Simulation summary

CuPdAs (space group P4/nmm); HISS; density of states N(E) averaged over approximately E_F ± 0.2 eV: 0.342 states/eV per atom
ScTiV2P2 (space group I4mm), lattice parameters set to ScZrV2P2 values; DFT-PBEsol; density of states N(E) averaged over approximately E_F ± 0.2 eV: 0.420 states/eV per atom